Computed values

At the HISS level, a Si dangling bond (backed by three Si, a model of the Pb1 centre) with Sb in place of the Si near the interface of interface between Si4O5N2 and Si(001) (distance from interface 2 into the Si: 1.1 Å) (remark: one site in one model; not checked against measurements) shows a passivation reaction energy (negative if exothermic) exchanging atoms with rhombohedral Sb and Si (Fermi level at mid-gap of Si) of -0.76 eV. According to r²SCAN, a Sb_Si substituent at a Si dangling-bond site with three N back-bonds near the Si3N4/polar-GaN interfaces (5.1 Å inside the a-Si3N4 layer, measured from interface 2 with the N-face (000-1) of GaN) (remark: one site in one model; not checked against measurements) has a passivation reaction energy (negative if exothermic) exchanging atoms with rhombohedral Sb and Si (Fermi level at mid-gap of GaN) of 1.46 eV.